[PET-OMat-S (machine-learned potential)] wurtzite gallium nitride, titanium dopant on a gallium site, 1 in 24: energy of substitution = -1.59 eV
[PBEsol] rhombohedral HgGa4Sb4Te (11-20) surface in R3m, #160, 6.5 Å film: surface energy σ = 0.47 J m⁻²
[r2SCAN] trigonal InGeO3 in P-31m, #162, lead dopant on a germanium site, 1 in 6: a-axis lattice constant = 5.378 Å, lattice constant c = 6.097 Å, mean dopant-site bond length (CN = 3) = 2.101 Å, change in average atomic volume = 4.226 %
[MACE-MPA-0 (machine-learned potential)] AgAu5In2 in C2: bulk modulus K = 101 GPa
[MS-B86bl] Mg4PdAl in I422, (100) surface, 13.4 Å film: electron work function = 3.37 eV
[MS-B86bl] α-TiAu, lead dopant on a titanium site, 1 in 16: density of electronic states g(E) within roughly 0.4 eV on either side of the Fermi level = 0.587 states/eV per atom
[HSE06] monoclinic Mg3Se2Te (010) surface in Cc, #9, 13.0 Å film: surface energy σ = 0.40 J m⁻²
[r2SCAN] Hf2Nb2CN3 in P2/m, (110) surface, 8.0 Å film: surface energy σ = 2.14 J m⁻²
[PBEsol+D3] orthorhombic Cd4SSe3 in Pmm2, #25, phosphorus dopant on a sulfur site, 1 in 4: calculated largest gap near EF = 0.526 eV, calculated occupied-unoccupied gap = 0.000 eV
[r2SCAN] hexagonal Ba2Au2SnAs (11-20) surface in P-6m2, #187, 4.6 Å film: mean nearest-neighbour (NN) spacing = 2.792 Å, slab thickness between the outermost nuclei = 3.310 Å, minimum distance between any two atoms = 2.489 Å
[PBEsol] Ga12TeSe5S4 in P2/m: calculated electronic band gap = 0.00 eV
[PBEsol] SnGe3 in Pmm2, (110) surface, 10.6 Å film, hydrogen-capped: calculated electronic band gap = 0.82 eV
[HSE06] HfTi2N3 in P4/nmm: density of electronic states g(E) within roughly 0.4 eV on either side of the Fermi level = 0.311 states/eV per atom
[r2SCAN] hexagonal Ta3AlC2 in P63/mmc, #194, hafnium dopant on a tantalum site (3-fold site), 4.17% Hf: a-axis lattice constant = 3.096 Å, lattice constant c = 19.19 Å, mean dopant-site bond length (CN = 3) = 2.229 Å, change in average atomic volume = 0.518 %
[HSE06] orthorhombic CoGa2Al6 (001) surface in Immm, #71, 12.4 Å film: density of electronic states g(E) within roughly 0.2 eV on either side of the Fermi level = 0.287 states/eV per atom
[r2SCAN+rVV10] tetragonal Ca2Au3Ga4Al in P-4m2, #115: density of electronic states g(E) within roughly 0.4 eV on either side of the Fermi level = 0.389 states/eV per atom
[PBEsol] monoclinic KAgCl3 in C2/c, #15, neutral interstitial silver, 30-atom cell: largest on-site spin moment = 0.119 μB
[r2SCAN] PtAg3 in C2/m, (010) surface, 5.7 Å film: surface energy σ = 1.29 J m⁻²
[HISS] Sn2ZrF8 in C2/m: calculated electronic band gap = 5.42 eV
[HISS] hexagonal Hf4InGaN2 (11-20) surface in P-6m2, #187, 4.8 Å film (remark: doubtful: it includes the strain energy of another functional's geometry): surface energy σ = 1.97 J m⁻²
[r2SCAN] AgCd2GaO4 in I-42m, (100) surface, 10.2 Å film: surface energy σ = 1.22 J m⁻²
[r2SCAN] tetragonal IrPdNi2Si2 in P4mm, #99, neutral palladium on the silicon site (next to 1 Ir, 4 Ni and 4 Pd), 24-atom cell, from the pure elements: formation energy E_f = 3.75 eV
[PBEsol] TaNbCo3Al3 in P4mm, neutral Al vacancy (12-fold site), 32-atom cell, from the pure elements: formation energy E_f = 1.89 eV
[LAK] tetragonal Co3NiSi4 in P4/mmm, #123: density of electronic states g(E) within roughly 0.4 eV on either side of the Fermi level = 0.348 states/eV per atom, spin polarisation of the electronic states near the Fermi level = -39.46 %, largest on-site spin moment = 1.125 μB